PET-MAD-S 1.6 (machine-learned potential) run on Zn7Al (space group Fm-3m) finished: lowest ω_opt(Γ) (< 0 if imaginary) = 82.63 cm^-1
LMBJ run on TlIn3F4 (space group I4mm) finished: CBM effective mass = 0.35 m0